We ran LAK on r²SCAN geometries on an O atom (bonded to 1 In and 2 Ga; 3.84 Å from the defect) at an O vacancy holding one H (charge -1; as H on metal; the missing O was bonded to 1 In, 1 Ga and 1 Zn; nearest metals In at 1.7 Å, Ga at 1.8 Å, Ga at 2.7 Å, Ga at 3.1 Å and In at 3.7 Å) in amorphous mixed oxide of indium, gallium and zinc in the atomic proportions 3:2:1 (remark: such values missed their lab check; a learned potential made the glass; metals trap two of the electrons, and in HSE06 such forms are almost never as stable as charge +1; includes a lasting rearrangement of the glass) and found that its ¹⁷O quadrupole coupling constant (C_Q) is 5.60 MHz. We ran DFT-HSE06 on a complex of Mg on the Si site and B on the Si site in 4H-SiC (4H polytype, charge 0, spin 3/2, on the quasi-cubic site of Si and the quasi-cubic site of Si, about C1 symmetry) (remark: such values missed their lab check; the ground state is unsure; not corrected for spin contamination; values under 150 MHz may be the supercell's; D's sign means little) and found that its spin-spin dipolar zero-field splitting parameter D is -290 MHz and its absolute value of the rhombic ZFS parameter E (spin-spin part) is 83 MHz. When wurtzite AlN with Be on 12.5% of the cation sites and Ti on 12.5% of the cation sites (stress-free, one quasi-random Al36Be6Ti6N48 cell, uniform polarization reversal through the layered hexagonal structure) is calculated with DFT-r2SCAN (remark: not checked against measurements), the activation barrier for ferroelectric switching is 155.9 meV per formula unit, the energy difference between the reversed and initial states at fixed dopant positions is -1.1 meV per formula unit and the spontaneous polarization P$_s$ (half the switched charge along c) is 129.9 μC cm⁻². When an O atom (bonded to 1 Ga and 2 Zn; 2.93 Å from the defect) at an O vacancy (charge 0; the missing O was bonded to 1 Ga and 3 Zn; nearest metals Ga at 1.4 Å, Zn at 1.7 Å, Zn at 2.0 Å, Zn at 2.3 Å and Zn at 3.4 Å) in amorphous Ga-Zn oxide (Ga:Zn = 1:5) is calculated with DFT-r2SCAN (remark: not checked against measurements; a learned potential made the glass; with the core hole its sign may differ), the initial-state chemical shift of the O 1s binding energy from its mean in the defect-free film is -0.45 eV and the change in the atom's initial-state O 1s binding energy on introducing the defect is 0.05 eV. When an As dangling bond (backed by two Ga and one In) with added Cl near the interface of Al2O3 on In0.5Ga0.5As(110) (0.6 Å into the In0.5Ga0.5As from interface 1, the upper (110) face of In0.5Ga0.5As against Al2O3) is calculated with DFT-r2SCAN (remark: one site in one model; the glass itself may hold the carrier; a lower structure may be missing; the passivant doesn't stay bonded at the defect; the defect moves or rebonds away from this site; its depth differs with its charge; the same calculation in HSE06 missed its lab check), the Fermi level position above the In$_{0.5}$Ga$_{0.5}$As VBM where the stable charge state changes between 0 and -1 is 0.01 eV and the Fermi level position above the In$_{0.5}$Ga$_{0.5}$As VBM where the stable charge state changes between -1 and -2 is 0.08 eV. We ran r²SCAN+rVV10//rev-vdW-DF2 on the reaction SiCl(CH3)3* → SiCl(CH3)2* + CH3* on W(110) (remark: not checked against measurements) and found that its Δ$_r$E for separately adsorbed species is -1.56 eV. When Sn on the Si site at the (131) twin boundary in C54 TiSi$_2$ (substituting for Si 0.5 Å from the boundary plane, one solute atom per 0.73 nm², with a the shortest axis and c the longest) is calculated with DFT-r2SCAN (remark: not checked against measurements), the segregation energy relative to a substitutional site in bulk TiSi$_2$ (negative = favorable segregation) is -0.11 eV. When an O atom (bonded to 2 Ga and 2 Zn at 1.86 to 2.16 Å) in amorphous ternary oxide containing gallium and zinc in a mole ratio of 5 to 1 (defect-free, quenched sample 8) is calculated with DFT-r2SCAN (remark: such values missed their lab check; a learned potential made the glass), the ¹⁷O quadrupole coupling constant (C_Q) is 2.56 MHz and the EFG tensor asymmetry is 0.60. We ran DFT-r2SCAN on Si3Ge (P-4m2) with Pb on 1.04% of the Si sites (3.8×10²⁰ cm⁻³) (ordered alloy, periodic array of neutral dopants, site beside 2 Si and 2 Ge, at the undoped r2SCAN lattice, site symmetry mm2, no spin-orbit coupling) (remark: not checked against measurements; another form is close in energy, and other methods may prefer it) and found that its dopant scattering strength for electrons 0.21 eV from the band edge at scattering vector 0.57 Å⁻¹, as rms matrix element times cell volume is 38 eV Å³. We ran r²SCAN molecular dynamics on the recoil ejection of F from the surface of α-cristobalite SiO2(101) with 4.9 single silanols per nm², then modified (added HF: 0.6 per nm²) (kick along the outward normal to the F atom, which has 1 F-Si bond to the surface and lies 1.62 Å below the highest atom, 1.63 nm² cell at 0 K, one trajectory after a recoil of 8.628 eV) and found that its F restoring force (t = 5.99 fs) is 4.46 eV/Å, its F restoring force (t = 12.99 fs) is 3.30 eV/Å, its F restoring force (t = 19.84 fs) is 2.42 eV/Å, its F restoring force (t = 30.34 fs) is 1.12 eV/Å, its F restoring force (t = 39.34 fs) is 0.67 eV/Å and its F restoring force (t = 51.34 fs) is 0.72 eV/Å. We ran RPBE-D3//r²SCAN+rVV10 on amorphous HfO$_2$ with 6.7 F per nm², with adsorbed AsH$_3$ (coverage 0.84 per nm², intact) (remark: not checked against measurements; one small patch, and a learned potential made the glass; the surface is metastable, as it has a lower form; a bond of the surface opens) and found that its E$_{slab}$+ads − E$_{slab}$ − E$_{ads}$,free is -0.60 eV. When B on Si's site with added H near the interface of pseudomorphic Si0.75Ge0.25 on Si(001) (0.7 Å into the Si from interface 1) is calculated with DFT-HSE06 (remark: one site in one model; the passivant doesn't stay bonded at the defect), the net magnetic moment (spin only) in charge state -2 is 0.00 μB. When a C atom (in C2H5Zn; bonded to 3 H and C) of the adsorbed product of the step O-H* + ZnEt2 → O-ZnEt* + C2H6 on hydroxylated monoclinic ZrO2(-111), with 2.3 terminal OH, 2.3 bridging OH and 2.3 H2O per nm² (coverage 0.75 per nm²) is calculated with PBEsol ΔSCF on r²SCAN+rVV10 geometries (remark: its lab check passed, but had no case like this; the product may have lower forms), the E$_B$(C 1s) (adsorbate-free surface E$_{vac}$ = 0, calibrated to one experimental line) is 289.40 eV. When the reaction CH3C(O)CHCCH* → CH2C(O)CHCCH* + H* on Sc/Si-terminated ScSi(010) (axes c < a < b) is calculated with harmonic transition-state theory on optB88-vdW//rev-vdW-DF2 (remark: the same calculation in rev-vdW-DF2 missed its lab check on barriers), the log10 of the forward rate constant in s⁻¹ at 200 °C is 2.8, the log10 of the forward rate constant in s⁻¹ at 300 °C is 4.4, the log10 of the forward rate constant in s⁻¹ at 400 °C is 5.5 and the log10 of the reverse rate constant in s⁻¹ at 300 °C, per site at unit coverages is 4.9. When Si–Si bond oxidation by H$_2$O$_2$ in the presence of NH$_3$ in water (SiF$_3$-SiH$_3$ cluster model of Si) (3 further explicit waters, etchant at 1 mol/L, its parts already together, an alternative to the lowest path found, multistep oxidation) is calculated with r²SCAN-D4/SMD//B3LYP-D4 (remark: this method missed its lab check), the Gibbs energy of activation at 25 °C taken as the largest increase from the reactants or any preceding minimum is 31.1 kJ mol⁻¹. When a Zn atom (bonded to 4 O; 2.69 Å from the defect) at an O vacancy holding one H (charge -1; as H on metal; the missing O was bonded to 1 In, 1 Ga and 1 Zn; nearest metals Zn at 1.7 Å, Ga at 1.7 Å, In at 2.3 Å, In at 2.8 Å and Zn at 3.2 Å) in amorphous In-Ga-Zn oxide (In:Ga:Zn = 2:1:3) is calculated with LAK on r²SCAN geometries (remark: such values missed their lab check; a learned potential made the glass; it may ionize in a larger cell; metals trap two of the electrons, and in HSE06 such forms are almost never as stable as charge +1), the ⁶⁷Zn quadrupole coupling C_Q (eQV_zz/h) is 24.2 MHz. We ran PBEsol on rescaled r²SCAN geometries on interstitial P in Al (space group Fm-3m) (under 1 bar of P2, if no compound forms) (remark: not checked against measurements) and found that its common logarithm of the equilibrium P-to-host atom ratio in solid solution at 100 °C is -18.4, its common logarithm of the equilibrium P-to-host atom ratio in solid solution at 400 °C is -11.9 and its common logarithm of the equilibrium P-to-host atom ratio in solid solution at 800 °C is -8.8. We ran detailed balance with unit sticking on RPBE//rev-vdW-DF2 on Cu(P(CH3)3)(acac) adsorbed on Al/Cu-terminated η2-CuAl(001) (axes b < c < a) (acac: acetylacetonate) (remark: the same calculation in rev-vdW-DF2 missed its lab check on binding energies) and found that its desorption rate constant at 200 °C, log10(k/s⁻¹) is 5.1, its desorption rate constant at 300 °C, log10(k/s⁻¹) is 7.4 and its desorption rate constant at 400 °C, log10(k/s⁻¹) is 9.1. We ran r²SCAN with HSE06 band edges on Ba on the W site in WO$_3$ (space group #14) (remark: the host's gap is unsure; the carriers probably lie mostly on the host's atoms) and found that its (0/2-) level relative to the valence band maximum is 1.73 eV, its (0/2-) level's depth below the conduction band minimum is 1.37 eV, its (2-/4-) level relative to the valence band maximum is 2.22 eV and its (2-/4-) level's depth below the conduction band minimum is 0.88 eV. When the etch step (*Si)2SiBr2 → the surface without it + SiBr2(g) (SiBr2 leaving; once the site has reacted with 1 Br2) on Si(100)(2×1)-Br, one Br atop each dimer atom (1.18 nm² cell) is calculated with rev-vdW-DF2//r²SCAN+rVV10 (remark: r2SCAN+rVV10 missed its lab check on desorption; includes the strain of a crowded layer; one ligand starts as a bridge to another atom; other bonds change too), the ΔE$_{des}$ of the gaseous product is 0.37 eV. We ran rev-vdW-DF2 on HCN adsorbate on Al/Cu-terminated θ-phase CuAl$_2$(101) (remark: this method missed its lab check on binding energies) and found that its harmonic Gibbs free energy of adsorption at 10 Pa and 200 °C is -0.24 eV, its harmonic Gibbs free energy of adsorption at 10 Pa and 300 °C is 0.02 eV and its harmonic Gibbs free energy of adsorption at 10 Pa and 400 °C is 0.27 eV. We ran harmonic transition-state theory on RPBE//rev-vdW-DF2 on the elementary step CH$_3$OH* → CH$_2$OH* + H* on CO-covered Ir(111) with 3.9 preadsorbed CO per nm² (1.03 nm² cell) and found that its log10 of the reverse rate constant in s⁻¹ at 300 °C, per site at unit coverages is 6.0. We ran r²SCAN+rVV10 on the ligand transfer F* + SiCl2(CH3)2 → Cl* + SiFCl(CH3)2, which hands Cl to a top Ga atom (originally bonded to 5 F) on amorphous GaF3 (1.39 nm² cell) (remark: one site of one small amorphous model) and found that its ΔZPE of activation from the adsorbed state is 0.00 eV, its zero-point energy correction to the transition-state energy, relative to the separated reactants is 0.02 eV, its ZPE correction to E$_{ads}$ before reaction is 0.02 eV and its ZPE(separated products) − ZPE(separated reactants) is 0.00 eV. When Fe on Ga's site in α-Ga2O3 (space group R-3c) (charge +2, 3 unpaired electrons, no free-carrier scattering, 1e20 defects/cm³, averaged over directions) is calculated with HSE06 (partly with r²SCAN force constants) + T-matrix and Boltzmann transport (remark: the same calculation in r2SCAN missed its lab check on dopants that give free carriers; the defect's scattering is probably a little low; leaves out scattering by the defect's spin or reorientation), the κ$_{lat}$(200 K) is 21.2 W/mK, the κ$_{lat}$(400 K) is 9.85 W/mK and the κ$_{lat}$(600 K) is 6.62 W/mK.